Computed values

[transition-state theory on ωB97M-V//r2SCAN+rVV10] amorphous HfO2 surface with an OH density of 6.7 nm⁻², reaction O-H* + Hf(NMe2)4 → O-Hf(NMe2)3* + HNMe2 (Hf(NMe2)4 = tetrakis(dimethylamido)hafnium) at a full inhibitor layer of aniline (bound by aniline + OH* → C6H6N* + H2O; 4.2 per nm²), less one molecule per cell,, 1.19 nm² supercell, gas pressure 10 Pa (remark: not checked against measurements; a surface atom is drawn up, over an unknown barrier; an unconfirmed saddle; one patch of a glass that a learned potential made; with estimated vibrations): Arrhenius parameter Ea for the rate constant from the adsorbed state at 250 °C = 1.27 eV, base-10 logarithm of the unimolecular rate constant from the adsorbed state in s⁻¹ at 250 °C = -3.0, log10(k_rev/s⁻¹) at 250 °C = 4.6, base-10 logarithm of the reactive sticking coefficient, 250 °C = -12.6
[transition-state theory on optB88-vdW//r2SCAN+rVV10] methylated amorphous SiO2 (a model of SiOCH), with 2.8 Si-CH3 and 1.4 OH per nm², reaction O-H* + MoCl5 → O-MoCl4* + HCl, 1.45 nm² cell, gas at 10 Pa (remark: r2SCAN+rVV10 missed its lab check on sticking probabilities; one patch of a glass that a learned potential made; the slab may have a lower form): Arrhenius parameter Ea for the rate constant from the adsorbed state at 250 °C = 0.46 eV, base-10 logarithm of the unimolecular rate constant from the adsorbed state in s⁻¹ at 250 °C = 7.9, log10(k_rev/s⁻¹) at 250 °C = 6.4, base-10 logarithm of the reactive sticking coefficient, 250 °C = -2.3
[transition-state theory on rev-vdW-DF2//r2SCAN+rVV10] OH-terminated wz-CoO(0001), 5.7 bridge-bonded OH per nm², a model for cobalt's native oxide, reaction C2H3O2* + H2 → AcOH + H* at a full inhibitor layer of acetic acid (bound by AcOH + OH* → C2H3O2* + H2O; 5.7 per nm²), 1.40 nm² supercell, gas pressure 10 Pa (remark: r2SCAN+rVV10 missed its lab check on layers' densities and losses; a higher saddle may lie on the way; the saddle may be that of another motion; the top comes before the co-reactant splits; this method nearly closes the oxide's gap): Arrhenius parameter Ea for the rate constant from the adsorbed state at 250 °C = 0.90 eV, base-10 logarithm of the unimolecular rate constant from the adsorbed state in s⁻¹ at 250 °C = 3.2, log10(k_rev/s⁻¹) at 250 °C = 10.2, base-10 logarithm of the reactive sticking coefficient, 250 °C = -12.0
[transition-state theory on rev-vdW-DF2//r2SCAN+rVV10] clean TiN(100), reaction [C4H9S]* + Ru(tmm)(CO)3 → [C4H9S]Ru(tmm)(CO)2* + CO (Ru(tmm)(CO)3 = tricarbonyl(trimethylenemethane)ruthenium) at a full inhibitor layer of butanethiol (bound by BuSH → C4H9S* + ½ H2; 5.6 per nm²), 1.78 nm² supercell, gas pressure 10 Pa (remark: not checked against measurements; from a constrained structure, not a true saddle; its electronic state is in doubt; the reference layer relaxed to a lower form; with estimated vibrations): Arrhenius parameter Ea for the rate constant from the adsorbed state at 250 °C = 5.25 eV, base-10 logarithm of the unimolecular rate constant from the adsorbed state in s⁻¹ at 250 °C = -39.3
[transition-state theory on HSE06-D3(BJ)//r2SCAN+rVV10] amorphous MoO3, OH coverage 4.1 nm⁻² (native MoOx model), reaction [C4H9S]* + HfCl4 → Cl* + [C4H9S]HfCl3 at a full inhibitor layer of butanethiol (bound by BuSH + OH* → C4H9S* + H2O; 4.1 per nm²), 1.46 nm² supercell, gas pressure 10 Pa (remark: not checked against measurements; from a constrained structure, not a true saddle; one patch of a glass that a learned potential made; the products lie above the transition state; with estimated vibrations): Arrhenius parameter Ea for the rate constant from the adsorbed state at 250 °C = 1.61 eV, base-10 logarithm of the unimolecular rate constant from the adsorbed state in s⁻¹ at 250 °C = -2.4, base-10 logarithm of the reactive sticking coefficient, 250 °C = -16.0
[transition-state theory on optB88-vdW//r2SCAN+rVV10] bare Cu(111), reaction SiH3(NiPr2) → SiH2(NiPr2)* + H* (SiH3(NiPr2) = (diisopropylamino)silane) at a full inhibitor layer of butanethiol (bound by BuSH → C4H9S* + ½ H2; 6.1 per nm²), less one molecule per cell,, 1.48 nm² cell, gas at 10 Pa (remark: not checked against measurements; with estimated vibrations): Arrhenius parameter Ea for the rate constant from the adsorbed state at 250 °C = 2.47 eV, base-10 logarithm of the unimolecular rate constant from the adsorbed state in s⁻¹ at 250 °C = -11.4, log10(k_rev/s⁻¹) at 250 °C = 8.2, base-10 logarithm of the reactive sticking coefficient, 250 °C = -23.0
[transition-state theory on rev-vdW-DF2//r2SCAN+rVV10] amorphous Si3N4 with 4.3 NH2 and 4.3 NH per nm², reaction [C5HF6O2]* + Mo(CO)6 → [C5HF6O2]Mo(CO)5* + CO at a full inhibitor layer of hexafluoroacetylacetone (enol) (bound by Hhfac + NH2* → C5HO2F6* + NH3; 1.7 per nm²), 1.16 nm² cell, gas at 10 Pa (remark: not checked against measurements; its edge-sharing tetrahedra may be unusually reactive; one patch of a glass that a learned potential made; the slab has a lower form; with estimated vibrations): Arrhenius parameter Ea for the rate constant from the adsorbed state at 250 °C = 1.67 eV, base-10 logarithm of the unimolecular rate constant from the adsorbed state in s⁻¹ at 250 °C = -3.8, log10(k_rev/s⁻¹) at 250 °C = 7.2, base-10 logarithm of the reactive sticking coefficient, 250 °C = -17.9
[transition-state theory on r2SCAN+rVV10] clean Pt(111), reaction Ru(tmm)(CO)3 → Ru(tmm)(CO)2* + CO* (Ru(tmm)(CO)3 = tricarbonyl(trimethylenemethane)ruthenium) at a full inhibitor layer of acetylacetone (enol) (bound by Hacac → C5H7O2* + ½ H2; 2.4 per nm²), less one molecule per cell,, 1.67 nm² supercell, gas pressure 10 Pa (remark: not checked against measurements; with estimated vibrations): Arrhenius parameter Ea for the rate constant from the adsorbed state at 250 °C = 0.23 eV, log10 of the frequency factor for reaction of the adsorbed molecule in s⁻¹ at 250 °C = 13.1, base-10 logarithm of the unimolecular rate constant from the adsorbed state in s⁻¹ at 250 °C = 10.9, log10(k_rev/s⁻¹) at 250 °C = 11.7, log10 of the forward rate per site in s⁻¹ at 250 °C, ignoring the reverse reaction = 4.2
[transition-state theory on rev-vdW-DF2//r2SCAN+rVV10] clean W(110), reaction Mo(C6H6)2 → C12H11Mo* + H* (by C-H scission), 1.13 nm² supercell, gas pressure 10 Pa (remark: this method missed its lab check on sticking probabilities; crowded by its periodic images; the adsorbed molecule has a nearly broken bond): Arrhenius parameter Ea for the rate constant from the adsorbed state at 250 °C = 1.25 eV, base-10 logarithm of the unimolecular rate constant from the adsorbed state in s⁻¹ at 250 °C = 2.7
[transition-state theory on HSE06-D3(BJ)//r2SCAN+rVV10] amorphous Ta2O5 with 4.7 OH per nm², reaction Ru(tmm)(CO)3 → Ru(tmm)(CO)2* + CO (Ru(tmm)(CO)3 = tricarbonyl(trimethylenemethane)ruthenium) at a full inhibitor layer of trimethoxy(propyl)silane (bound by Si(nPr)(OMe)3 + H* → SiC5H13O2* + CH4O; 1.6 per nm²), 1.27 nm² cell, gas at 10 Pa (remark: not checked against measurements; an unconfirmed saddle; one patch of a glass that a learned potential made; the slab has a lower form; with estimated vibrations): Arrhenius parameter Ea for the rate constant from the adsorbed state at 250 °C = 1.75 eV, base-10 logarithm of the unimolecular rate constant from the adsorbed state in s⁻¹ at 250 °C = -4.1, log10(k_rev/s⁻¹) at 250 °C = 7.1, base-10 logarithm of the reactive sticking coefficient, 250 °C = -15.6
[transition-state theory on r2SCAN+rVV10] Cu2O(100) model of the Cu native oxide, with 5.6 bridging OH sites per nm², reaction O-H* + MoCl5 → O-MoCl4* + HCl at a full inhibitor layer of acetic acid (bound by AcOH + OH* → C2H3O2* + H2O; 5.6 per nm²), less one molecule per cell,, 1.43 nm² supercell, gas pressure 10 Pa (remark: not checked against measurements; an unconfirmed saddle; with estimated vibrations): Arrhenius parameter Ea for the rate constant from the adsorbed state at 400 °C = 1.20 eV, log10 of the frequency factor for reaction of the adsorbed molecule in s⁻¹ at 400 °C = 13.2, base-10 logarithm of the unimolecular rate constant from the adsorbed state in s⁻¹ at 400 °C = 4.2, base-10 logarithm of the reactive sticking coefficient, 400 °C = -0.1
[transition-state theory on r2SCAN+rVV10] clean Mo(110), reaction MoOF4 → MoOF3* + F* at a full inhibitor layer of (dimethylamino)trimethylsilane (bound by SiMe3(NMe2) → SiC5H14N* + ½ H2; 2.0 per nm²), 1.54 nm² supercell, gas pressure 10 Pa (remark: not checked against measurements; the inhibitors move aside, over an unknown barrier; with estimated vibrations): Arrhenius parameter Ea for the rate constant from the adsorbed state at 400 °C = 0.19 eV, log10 of the frequency factor for reaction of the adsorbed molecule in s⁻¹ at 400 °C = 13.2, base-10 logarithm of the unimolecular rate constant from the adsorbed state in s⁻¹ at 400 °C = 11.8, log10(k_rev/s⁻¹) at 400 °C = 11.6, log10 of the forward rate per site in s⁻¹ at 400 °C, ignoring the reverse reaction = 4.2
[transition-state theory on rev-vdW-DF2//r2SCAN+rVV10] bare Co(0001), reaction [C6H5N]H* + HfCl4 → [C6H5N]HfCl3* + HCl at a full inhibitor layer of aniline (bound by aniline → C6H6N* + ½ H2; 2.0 per nm²), 1.47 nm² cell, gas at 10 Pa (remark: not checked against measurements; from a constrained structure, not a true saddle; the true top may be higher; with estimated vibrations): Arrhenius parameter Ea for the rate constant from the adsorbed state at 250 °C = 1.29 eV, base-10 logarithm of the unimolecular rate constant from the adsorbed state in s⁻¹ at 250 °C = 0.7, base-10 logarithm of the reactive sticking coefficient, 250 °C = -0.4
[transition-state theory on optB88-vdW//r2SCAN+rVV10] amorphous Al2O3 with 7.2 OH per nm², reaction OH* + AcOH → OAc* + H2O (AcOH = acetic acid), 1.11 nm² cell, gas at 10 Pa (remark: r2SCAN+rVV10 missed its lab check on sticking probabilities; includes a surface proton's move; one patch of a glass that a learned potential made; the slab has a lower form; with estimated vibrations): Arrhenius parameter Ea for the rate constant from the adsorbed state at 250 °C = 0.57 eV, base-10 logarithm of the unimolecular rate constant from the adsorbed state in s⁻¹ at 250 °C = 7.9
[transition-state theory on r2SCAN+rVV10] clean Ru(0001), reaction Hf(NMe2)4 → C8H23HfN4* + H* (by C-H scission; Hf(NMe2)4 = tetrakis(dimethylamido)hafnium) at a full inhibitor layer of butylamine (bound by BuNH2 → C4H10N* + ½ H2; 2.5 per nm²), less one molecule per cell,, 1.57 nm² supercell, gas pressure 10 Pa (remark: not checked against measurements; with estimated vibrations): Arrhenius parameter Ea for the rate constant from the adsorbed state at 250 °C = 0.38 eV, log10 of the frequency factor for reaction of the adsorbed molecule in s⁻¹ at 250 °C = 13.1, base-10 logarithm of the unimolecular rate constant from the adsorbed state in s⁻¹ at 250 °C = 9.4, log10(k_rev/s⁻¹) at 250 °C = 3.1, base-10 logarithm of the reactive sticking coefficient, 250 °C = 0.0
[transition-state theory on r2SCAN+rVV10] amorphous TiO2 surface with an OH density of 4.1 nm⁻², reaction O-H* + MoCl5 → O-MoCl4* + HCl at a full inhibitor layer of 3-hexyne (bound by hexyne + H* → C6H11*; 2.7 per nm²), 1.46 nm² supercell, gas pressure 10 Pa (remark: not checked against measurements; from a constrained structure, not a true saddle; one patch of a glass that a learned potential made; with estimated vibrations): Arrhenius parameter Ea for the rate constant from the adsorbed state at 400 °C = 0.64 eV, log10 of the frequency factor for reaction of the adsorbed molecule in s⁻¹ at 400 °C = 13.2, base-10 logarithm of the unimolecular rate constant from the adsorbed state in s⁻¹ at 400 °C = 8.4, base-10 logarithm of the reactive sticking coefficient, 400 °C = -3.4